According to DFT (r2SCAN), La3Tl2 (P4_2/mnm, no. 136) has a volumetric mass density of 8.16 g/cm^3, an energy relative to competing phases of 54 meV/atom, an E_coh per atom of 3.63 eV/atom and a DOS at EF of 0.75 per eV per atom. According to DFT (r2SCAN), LiZnAsO4 (Pnma) has a volumetric mass density of 4.61 g/cm^3, an energy relative to competing phases of 29 meV/atom and an E_coh per atom of 4.18 eV/atom. At the r2SCAN+rVV10 level, SeO2 (selenious anhydride) (P2_1, no. 4) shows a volumetric mass density of 4.03 g/cm^3 and an energy relative to competing phases of 43 meV/atom. In the lab, SeO2 (downeyite, P42/mbc) shows a density of 4.161 g/cm³ (X-ray). According to r2SCAN+rVV10, MnPt3Se7 (P-3, no. 147) has a volumetric mass density of 8.42 g/cm^3, an energy relative to competing phases of 52 meV/atom and an E_coh per atom of 4.18 eV/atom. At the DFT (r2SCAN) level, Li20Al4H7F25 (Cm, no. 8) shows a volumetric mass density of 2.30 g/cm^3, an energy relative to competing phases of 58 meV/atom and an E_coh per atom of 4.19 eV/atom. At the r2SCAN+U level, Mn5O8 (R-3m, no. 166) shows a volumetric mass density of 4.81 g/cm^3 and an energy relative to competing phases of 4 meV/atom. In the lab, Mn5O8 (monoclinic, C2/m) shows a density of 4.85 g/cm³ (293 K). At the DFT (r2SCAN) level, Mn13Ge2 (P-1, no. 2) shows a volumetric mass density of 6.43 g/cm^3, an energy relative to competing phases of 51 meV/atom, an E_coh per atom of 3.35 eV/atom and a DOS at EF of 0.52 per eV per atom. At the DFT (PBEsol) level, Tc3CO (P-3m1) shows a volumetric mass density of 9.09 g/cm^3, an energy relative to competing phases of 5 meV/atom and a DOS at EF of 0.21 per eV per atom. At the r2SCAN+rVV10 level, Zn2Be2SeS3 (P21) shows a volumetric mass density of 3.88 g/cm^3, an energy relative to competing phases of 39 meV/atom and an E_coh per atom of 3.91 eV/atom. According to DFT (r2SCAN), InGa3O6 (P-1) has a volumetric mass density of 6.13 g/cm^3, an energy relative to competing phases of 12 meV/atom and an E_coh per atom of 4.81 eV/atom. According to r2SCAN+rVV10, Sr3Bi8ZnO24 (P-31m, no. 162) has a volumetric mass density of 7.36 g/cm^3 and an E_coh per atom of 4.09 eV/atom. According to DFT (r2SCAN), Mg3Rh6Ga2Bi (I4/mmm) has a volumetric mass density of 9.01 g/cm^3, an energy relative to competing phases of 82 meV/atom, an E_coh per atom of 4.35 eV/atom and a DOS at EF of 0.37 per eV per atom. At the DFT (r2SCAN) level, BaGa4O7 (P-31c) shows a volumetric mass density of 5.72 g/cm^3 and an E_coh per atom of 5.09 eV/atom. According to DFT (r2SCAN), Ag2PbO2 (C2/c) has a volumetric mass density of 8.53 g/cm^3, an energy relative to competing phases of -15 meV/atom and an E_coh per atom of 3.47 eV/atom. At the r2SCAN+U+rVV10 level, CuMg(OH)4 (P-1, no. 2) shows a volumetric mass density of 3.31 g/cm^3 and an energy relative to competing phases of 20 meV/atom. At the r2SCAN+rVV10 level, ZnSn2Sb (I-42d, no. 122) shows a volumetric mass density of 5.62 g/cm^3, an energy relative to competing phases of 167 meV/atom, an E_coh per atom of 2.73 eV/atom and a DOS at EF of 0.53 per eV per atom.